compound  space group  case  theory  result
Ga6N3PAs2  P3m1  -  DFT-PBEsol  electronic density of states near the Fermi level (within about 0.4 eV) 0.098 states/eV per atom
ZrMo6P4  No. 187  with the lattice vectors of ZrFe6P4  DFT-PBEsol  electronic density of states near the Fermi level (within about 0.4 eV) 0.664 states/eV per atom
CoRuNi16  No. 12  -  HSE12s  electronic density of states near the Fermi level (within about 0.4 eV) 0.239 states/eV per atom; spin polarization near EF -17.71 %; largest atomic spin magnetic moment 2.330 μB
CuO (copper(II) oxide)  No. 64  -  WC  electronic density of states near the Fermi level (within about 0.4 eV) 0.727 states/eV per atom
Pd5PtSn8  No. 10  -  optB88-vdW  electronic density of states near the Fermi level (within about 0.4 eV) 0.368 states/eV per atom
LaIrBiO6  P-31c  -  MS-B86bl  electronic density of states near the Fermi level (within about 0.4 eV) 0.384 states/eV per atom; spin polarization near EF -41.56 %; largest atomic spin magnetic moment 0.640 μB
Ba6ScPbO2  No. 139  -  vdW-DF3-opt2  electronic density of states near the Fermi level (within about 0.4 eV) 1.123 states/eV per atom
Ni4PdAgIn6  P2/m  -  DFT-PBEsol  electronic density of states near the Fermi level (within about 0.4 eV) 0.482 states/eV per atom
Sc4In2BN7  No. 107  -  DFT-PBEsol  electronic density of states near the Fermi level (within about 0.4 eV) 0.280 states/eV per atom
TiCo6Al6  Immm  -1% biaxial strain in the (001) plane  DFT-PBEsol  electronic density of states near the Fermi level (within about 0.4 eV) 1.128 states/eV per atom; spin polarization near EF -24.59 %; largest atomic spin magnetic moment 0.366 μB; energy relative to the unstrained structure 2.001 meV per atom; average in-plane stress (tensile positive) -2.927 GPa
Ta2MnS2Se4  No. 156  opposite spins on successive (0001) layers  r2SCAN+rVV10  electronic density of states near the Fermi level (within about 0.4 eV) 0.390 states/eV per atom; largest atomic spin magnetic moment 3.430 μB
Zr2Ti4TaMoGe4  No. 107  -  DFT-r2SCAN  electronic density of states near the Fermi level (within about 0.4 eV) 0.690 states/eV per atom; isotropic shear modulus μ (Hill approximation) 63.13 GPa; polycrystalline Young's modulus (Hill) 166.6 GPa; elastic stiffness c11 271.9 GPa; elastic stiffness c12 75.07 GPa; elastic stiffness c13 98.82 GPa
La2AsSe  No. 59  -  DFT-PBEsol  electronic density of states near the Fermi level (within about 0.4 eV) 0.425 states/eV per atom
ZrNbMo2Cr4C4  No. 107  -  DFT-r2SCAN  electronic density of states near the Fermi level (within about 0.4 eV) 0.605 states/eV per atom
Ba6Zn2GaIn3  No. 71  -  DFT-PBEsol  electronic density of states near the Fermi level (within about 0.4 eV) 0.743 states/eV per atom
FeIr2Zn  No. 123  -  MVS  electronic density of states near the Fermi level (within about 0.4 eV) 0.638 states/eV per atom; spin polarization near EF -1.46 %; largest atomic spin magnetic moment 3.110 μB
Hf2Zr2CrN5  No. 71  spin-restricted  DFT (LDA)  electronic density of states near the Fermi level (within about 0.4 eV) 0.565 states/eV per atom
C14H4Te12  No. 2  at p = 3 GPa  DFT (LDA)  electronic density of states near the Fermi level (within about 0.4 eV) 0.117 states/eV per atom
Sr9Cd4Bi9  No. 55  -  MGGAC  electronic density of states near the Fermi level (within about 0.4 eV) 0.278 states/eV per atom
UIrSi  No. 62  -  LDA+SOC  electronic density of states near the Fermi level (within about 0.4 eV) 1.804 states/eV per atom; largest atomic spin magnetic moment 0.499 μB; magnitude of the largest atomic orbital magnetic moment 0.568 μB
Ti2NbCu6Al3  P4/mmm  -1% biaxial strain in the (001) plane  DFT-PBEsol  electronic density of states near the Fermi level (within about 0.4 eV) 0.620 states/eV per atom; spin polarization near EF 0.24 %; largest atomic spin magnetic moment 0.401 μB; energy relative to the unstrained structure 1.340 meV per atom; average in-plane stress (tensile positive) -1.553 GPa
UPd2Ga2  No. 139  -  DFT (LDA)  electronic density of states near the Fermi level (within about 0.4 eV) 1.748 states/eV per atom; largest atomic spin magnetic moment 2.111 μB
MgCu5S3Te3  P3m1  -  v2-sregTM  electronic density of states near the Fermi level (within about 0.4 eV) 0.706 states/eV per atom
Al6BSb7  No. 160  -  mBEEF  electronic density of states near the Fermi level (within about 0.4 eV) 0.057 states/eV per atom